formula; symmetry; functional; result
Mg2Cd3HgTe6; P3m1; AM05; formation energy -0.50 eV/atom
intermetallic Sr₂AgAl; Fm-3m, #225; MACE-MPA-0 (machine-learned potential); "shear modulus (Hill average) 17.60 GPa; Young's modulus (Hill average) 43.16 GPa; elastic constant C11 41.36 GPa; elastic constant C12 18.77 GPa; elastic constant C44 23.68 GPa; Poisson's ratio (Hill average) 0.227"